| Compound | Symmetry | Case | Method | Remark | Result |
|---|---|---|---|---|---|
| rhombohedral perovskite AlLaO3 | - | nearest-neighbor N_O–V_Al pair | r2SCAN meta-GGA | - | binding energy (positive if they attract) (N_O(+3) + v_Al(-2) → N_O–v_Al(+1)) 5.27 eV; binding energy (positive if they attract) (N_O(0) + v_Al(-3) → N_O–v_Al(-3)) -0.08 eV; binding energy (positive if they attract) (N_O(-1) + v_Al(-3) → N_O–v_Al(-4)) -0.94 eV |
| YBiO4 | P2/c | interstitial H | r²SCAN with HSE06 band edges | - | transition level below conduction band (+1/0) 0.01 eV |
| NbH | Cccm | (110) surface, ending in half a plane of NbH2 over Nb | r2SCAN meta-GGA | - | surface energy 2.25 J/m² |
| CoAl0.5Zr0.5 | Pm-3m | random alloy | r2SCAN meta-GGA | - | mean nearest neighbour distances (Co–Al) 2.60 Å; mean nearest neighbour distances (Co–Zr) 2.66 Å |
| Bi2S2Se | Immm | (101) facet, outermost layer a half-occupied layer of Se, subsurface S, from the bulk band edges | r²SCAN+rVV10 | - | electron affinity 4.56 eV |
| Ca6HfO8 (calcium hafnium oxide) | Fm-3m | Li_Ca defect | r²SCAN with HSE06 band edges | further charges may be stable | zero phonon line (electron capture at charge 0) 4.70 eV; relaxation energy (electron capture at charge 0) 1.19 eV; mean phonon energy (electron capture at charge 0) 50 meV; lower bound on the Huang Rhys factor (electron capture at charge 0) 24.1; classical barrier to nonradiative capture (electron capture at charge 0) 2.57 eV; emission peak if radiative (electron capture at charge 0) 3.50 eV |
| 9R-BaO3Si | - | N_O defect, 9e (0.5, 0, 0), under optimal growth conditions for forming this defect | r²SCAN with HSE06 band edges | - | formation energy with Fermi level in mid gap 1.27 eV |
| L21 MgNi2Sb | - | (100) facet, outermost layer a half-occupied layer of MgSb, subsurface 2 Ni | r2SCAN meta-GGA | - | outer atoms move out from slab middle (Mg) -0.14 Å; outer atoms move out from slab middle (Sb) 0.06 Å |
| Cs2In2O16Te6 | P-1 | (012) facet, outermost layer O, subsurface a half-occupied layer of Te, O, O and O, from the bulk band edges | r2SCAN meta-GGA | - | electron affinity 2.72 eV |
| MoS2 (molybdenum sulfide) | P63/mmc | - | r²SCAN+rVV10 | - | nearest neighbours (Mo–S) 2.40 Å |
| PdPtS4 | C2/m | - | r²SCAN+rVV10 | - | nearest neighbours (Pt–S) 2.38 Å; nearest neighbours (Pd–S) 2.39 Å |
| HfZrO4 (hafnium zirconium oxide) | Pc | nearest-neighbor Al_Hf–Ta_Hf pair, ordered arrangement of the alloy atoms | r2SCAN meta-GGA | the host may rearrange around Al_Hf–Ta_Hf(+2) | transition level above valence band (+2/+1) -0.22 eV |
| rutile GeO2 | P42/mnm | interstitial H | HSE06 hybrid DFT | - | transition level above valence band (+1/0) 3.71 eV; transition level below conduction band (+1/0) 0.02 eV |
| MgZnSe2 (magnesium zinc selenide) | Pmn21 | Se_Zn defect, at the chemical potential limit most favorable to the defect | r²SCAN+rVV10 with HSE06 band edges | - | formation energy with Fermi level in mid gap 1.59 eV |
| As2Cs4MnS8 | P-1 | (001) facet, outermost layer Cs, subsurface MnS, from the bulk band edges | HSE06 hybrid DFT | - | electron affinity 1.65 eV |
| CN2Pb | Pnma | - | r²SCAN+rVV10 | - | exfoliation energy 25.8 meV/Å²; exfoliation energy 68 meV/atom; layer ionisation energy 4.65 eV |
| InGa3O6 (indium gallium oxide) | P-1 | Fe_Ga defect, on the 2i (0.42, 0.69, 0.82) site | r²SCAN with HSE06 band edges | - | transition level above valence band (+2/+1) 0.80 eV; transition level below conduction band (+2/+1) 2.96 eV; transition level above valence band (+1/0) 1.28 eV; transition level below conduction band (+1/0) 2.48 eV |
| La2Zn2O5 | Pnma | Li on Zn's site, site 4a at 0 0 0 | DD-RSH-CAM | - | transition level above valence band (+1/-1) 0.84 eV; transition level below conduction band (+1/-1) 3.88 eV |
| Zr4CoP (zirconium cobalt phosphide) | P4/mcc | (001) facet, outermost layer a half-occupied layer of CoP, subsurface 4 Zr | r2SCAN meta-GGA | - | tensile surface stress averaged over directions 0.8 N/m |
| CdZn3Se4 (cadmium zinc selenide) | P-43m | V_Zn defect, at the chemical potential limit most favorable to the defect | r²SCAN with HSE06 band edges | - | formation energy with Fermi level in mid gap 1.30 eV |
| Mg6TiO8 (magnesium titanium oxide) | Fm-3m | Mg_Ti defect | r²SCAN with HSE06 band edges | further charges may be stable | unpaired electrons (charge -1) 1; unpaired electrons (charge -2) 0.00 |
| CsKZrS3 (cesium potassium zirconium sulfide) | C2/c | Nb_Zr defect | r²SCAN+rVV10 with HSE06 band edges | - | zero phonon line (hole capture at charge 0) 1.69 eV; relaxation energy (hole capture at charge 0) 0.52 eV; mean phonon energy (hole capture at charge 0) 37 meV; lower bound on the Huang Rhys factor (hole capture at charge 0) 14.1; classical barrier to nonradiative capture (hole capture at charge 0) 0.66 eV; emission peak if radiative (hole capture at charge 0) 1.17 eV |
| YSi3 (yttrium silicide) | I4/mmm | (001) facet, outermost layer a half-occupied layer of Y, subsurface Y | r2SCAN meta-GGA | - | work function 2.72 eV |
| C2N3Ti8 | C2/m | (001) facet, outermost layer a half-occupied layer of N, subsurface 4 Ti | r2SCAN meta-GGA | - | tensile surface stress averaged over directions 0.6 N/m |